{"formula": "free-standing (110) slab of monoclinic (P21/c) ZrO2 with 8 cation layers", "case": "1 O removed per 39 Å² of each surface, with 2 F added in place of each", "xc": "r2SCAN+rVV10", "remark": "not checked against measurements", "surface relaxation of the metal-layer spacing d_1,2 compared with the bulk crystal (first layer outermost, mean of both surfaces) [%]": -6.6, "surface relaxation of the metal-layer spacing d_2,3 compared with the bulk crystal (first layer outermost, mean of both surfaces) [%]": 2.9, "surface relaxation of the metal-layer spacing d_3,4 compared with the bulk crystal (first layer outermost, mean of both surfaces) [%]": -1.6, "surface relaxation of the metal-layer spacing d_4,5 compared with the bulk crystal (first layer outermost, mean of both surfaces) [%]": 1.2}
{"formula": "freestanding polar orthorhombic (Pmn2_1) HfO2 (010) slab with 4 cation layers", "case": "pristine surface, indexed using lattice parameters 3.4, 5.1 and 3.8 Å", "xc": "r2SCAN+rVV10", "remark": "this method missed its lab check", "surface relaxation of the metal-layer spacing d_1,2 compared with the bulk crystal (first layer outermost, mean of both surfaces) [%]": 1.1, "surface relaxation of the metal-layer spacing d_2,3 compared with the bulk crystal (first layer outermost, mean of both surfaces) [%]": 0.6}
{"formula": "free-standing (100) slab of monoclinic (P21/c) Hf0.5Zr0.5O2 with 6 cation layers", "case": "Hf/Zr in alternate layers, double-sided adsorption, 4 H2O per side, cell area 27 Å²", "xc": "r2SCAN+rVV10", "remark": "not checked against measurements; some molecules are loosely bound and turn easily; sensitive to the arrangement of H", "bulk-referenced out-of-plane strain between cation planes 1 and 2 (labeled from the higher-vacuum-level side) [%]": 0.1, "bulk-referenced out-of-plane strain between cation planes 2 and 3 (labeled from the higher-vacuum-level side) [%]": 0.0, "bulk-referenced out-of-plane strain between cation planes 3 and 4 (labeled from the higher-vacuum-level side) [%]": 0.1, "bulk-referenced out-of-plane strain between cation planes 4 and 5 (labeled from the higher-vacuum-level side) [%]": 0.0, "bulk-referenced out-of-plane strain between cation planes 5 and 6 (labeled from the higher-vacuum-level side) [%]": 0.1}